First-principles data

A neutral vacant nitrogen site (next to 3 Al) in In$_{3}$Al$_{3}$N$_{4}$As$_{2}$ in Cm, #8 (36 atoms/cell) was studied in HSE06 hybrid DFT, where its density of electronic states g(E) within roughly 0.4 eV on either side of the Fermi level equals 0.127 states/eV per atom.
Within DFT-LDA, LaCoC in P2$_{1}$/c, #14 is found to have a density of electronic states g(E) within roughly 0.4 eV on either side of the Fermi level of 0.521 states/eV per atom.
Within MS0, a neutral Pd-on-Ge antisite (next to 4 Pd and 5 Pt) in PdPt3Ge2 in Pmc21 (24-atom cell) is found to have a density of electronic states g(E) within roughly 0.4 eV on either side of the Fermi level of 0.441 states/eV per atom.
A titanium substitutional on zirconium in ZrPd$_{2}$Cu in Pmmn, #59 (1/8 substitution) was studied in r2SCAN+SOC, where its density of electronic states g(E) within roughly 0.4 eV on either side of the Fermi level equals 0.425 states/eV per atom.
Within LAK, InAl$_{3}$N$_{2}$P$_{2}$ in P3m1, #156 is found to have a density of electronic states g(E) within roughly 0.4 eV on either side of the Fermi level of 0.065 states/eV per atom.
Within DFT (PBEsol), Cd substituting for Hf (6-fold site) in Hf3Si2 in P4/mbm (1 in 18) is found to have a density of electronic states g(E) within roughly 0.4 eV on either side of the Fermi level of 0.587 states/eV per atom.
Within optB88-vdW, Hf$_{3}$Ge$_{2}$ in P4/mbm, #127 is found to have a density of electronic states g(E) within roughly 0.4 eV on either side of the Fermi level of 0.673 states/eV per atom.
Within optB88-vdW, a lithium substitutional on platinum in L12 Pt$_{3}$Ag (1/24 substitution) is found to have a density of electronic states g(E) within roughly 0.4 eV on either side of the Fermi level of 0.872 states/eV per atom.
Within MS-PBEl, alpha-iron disilicide is found to have a density of electronic states g(E) within roughly 0.4 eV on either side of the Fermi level of 0.368 states/eV per atom.
Nb7Mo in I4/mmm was studied in HSE06 hybrid DFT, where its density of electronic states g(E) within roughly 0.4 eV on either side of the Fermi level equals 1.074 states/eV per atom.
An iron substitutional on vanadium in L10 VRh (1/16 substitution) was studied in r2SCAN meta-GGA, where its density of electronic states g(E) within roughly 0.4 eV on either side of the Fermi level equals 0.967 states/eV per atom, its spin polarization near the Fermi level equals 3.22 %, its total spin magnetic moment of the cell equals 0.513 μB and its maximum site-projected spin moment equals 2.556 μB.
Within r2SCAN+SOC, a neutral interstitial nitrogen atom in YIrAsO in P4/nmm, #129 (32 atoms/cell) is found to have a density of electronic states g(E) within roughly 0.4 eV on either side of the Fermi level of 0.210 states/eV per atom.
An arsenic substitutional on nitrogen (site 3 of 7) in Ga$_{6}$Al$_{2}$N$_{7}$P in P3m1, #156 (dopant: As, 3.57%) was studied in HSE06 hybrid DFT, where its density of electronic states g(E) within roughly 0.4 eV on either side of the Fermi level equals 0.028 states/eV per atom.
Within vdW-DF2, a neutral vacant cobalt site in Fe$_{7}$Co in Pmmm, #47 (32 atoms/cell) is found to have a density of electronic states g(E) within roughly 0.4 eV on either side of the Fermi level of 1.016 states/eV per atom, a spin polarization near the Fermi level of 10.35 %, a total spin magnetic moment of the cell of 68.52 μB and a maximum site-projected spin moment of 2.550 μB.
Within DFT (PBEsol), Pd substituting for Au in Nb6RhAu in Pm-3 (1 in 4) is found to have a density of electronic states g(E) within roughly 0.4 eV on either side of the Fermi level of 1.014 states/eV per atom.
TaW$_{3}$S$_{7}$Se in Pm, #6 was studied in r2SCAN meta-GGA, where its density of electronic states g(E) within roughly 0.4 eV on either side of the Fermi level equals 0.247 states/eV per atom.